DFT results

We ran DFT (r2SCAN) on C4 Hf1 Ta5 (C2/m) and found that its electronic density of states at the Fermi level N(EF) is 0.27 per eV per atom.
We ran DFT (r2SCAN) on Ag1 Pd4 Sb1 (C2/m) and found that its electronic density of states at the Fermi level N(EF) is 0.40 per eV per atom.
We ran r2SCAN+rVV10 on GeTe (germanium telluride) (P3m1) and found that its electronic density of states at the Fermi level N(EF) is 0.10 per eV per atom.
When Zr4MnCu3 (P4/mmm) is calculated with DFT (r2SCAN), the electronic density of states at the Fermi level N(EF) is 0.61 per eV per atom.
We ran DFT (r2SCAN) on SrLa3Rh8 (R3m) and found that its electronic density of states at the Fermi level N(EF) is 0.60 per eV per atom.
We ran DFT (r2SCAN) on Ce8CoGa3 (P63mc) and found that its electronic density of states at the Fermi level N(EF) is 1.38 per eV per atom.
We ran r2SCAN+rVV10 on Mn1 Np2 Rb2 Te6 (C2/m) and found that its electronic density of states at the Fermi level N(EF) is 0.61 per eV per atom.
When Sc2RhPdGa4 (Amm2) is calculated with DFT (r2SCAN), the electronic density of states at the Fermi level N(EF) is 0.51 per eV per atom.
When Ca1 La2 P1 (R-3m) is calculated with r2SCAN+rVV10, the electronic density of states at the Fermi level N(EF) is 0.39 per eV per atom.
When Fe2 Pd3 Pt1 (Cmmm) is calculated with DFT (r2SCAN), the electronic density of states at the Fermi level N(EF) is 0.63 per eV per atom.
We ran DFT (r2SCAN) on Cr1 Pd14 Sc1 (P4/mmm) and found that its electronic density of states at the Fermi level N(EF) is 1.23 per eV per atom.
We ran r2SCAN+rVV10 on Bi3 Nd5 (P6_3/mcm) and found that its electronic density of states at the Fermi level N(EF) is 0.81 per eV per atom.
We ran DFT (r2SCAN) on As1 Cu1 Pt1 S2 (Cmc2_1) and found that its electronic density of states at the Fermi level N(EF) is 0.036 per eV per atom.
We ran DFT (r2SCAN) on Ga1 Ir1 Zr1 (Pnma) and found that its electronic density of states at the Fermi level N(EF) is 0.49 per eV per atom.
We ran DFT (r2SCAN) on LaCo3Ni2 (P6/mmm) and found that its electronic density of states at the Fermi level N(EF) is 0.90 per eV per atom.
When Sc2InN (R-3m) is calculated with DFT (r2SCAN), the electronic density of states at the Fermi level N(EF) is 0.51 per eV per atom.
When MnB4 (manganese tetraboride) (Pnnm) is calculated with DFT (r2SCAN), the electronic density of states at the Fermi level N(EF) is 0.055 per eV per atom.
We ran DFT (r2SCAN) on Au2 Cu1 Sc3 (P4/mmm) and found that its electronic density of states at the Fermi level N(EF) is 0.60 per eV per atom.
When Ca1 In2 Sb2 (R-3m) is calculated with r2SCAN+rVV10, the electronic density of states at the Fermi level N(EF) is 0.037 per eV per atom.
We ran DFT (r2SCAN) on PrMgGa (P-62m) and found that its electronic density of states at the Fermi level N(EF) is 0.12 per eV per atom.
When Al4 Pd2 Y3 (C2/m) is calculated with DFT (r2SCAN), the electronic density of states at the Fermi level N(EF) is 0.36 per eV per atom.
We ran r2SCAN+rVV10 on Se6 Sn1 Y3 (Cmc2_1) and found that its electronic density of states at the Fermi level N(EF) is 0.16 per eV per atom.
When Ni1 Pd1 Si1 (P-62m) is calculated with DFT (r2SCAN), the electronic density of states at the Fermi level N(EF) is 0.23 per eV per atom.
We ran DFT (r2SCAN) on Al1 Ga1 V6 (Pm-3) and found that its electronic density of states at the Fermi level N(EF) is 0.91 per eV per atom.